DFT results

* P replacing In near the interface of Al2O3 on In-terminated InP(001), 0.4 Å into the InP from interface 1, the upper cation-terminated (001) face of InP against Al2O3, at a site bonded to 3 O + 2 P: HSE06 (remark: one site in one model; one charge is only metastable; includes a wider rearrangement of the stack; this method missed its lab check) transition level above valence band of InP (+2/+1) 1.74 eV, transition level below conduction band of InP (+2/+1) -0.42 eV, transition level above valence band of amorphous Al2O3 (+2/+1) 3.46 eV, transition level below conduction band of amorphous Al2O3 (+2/+1) 1.98 eV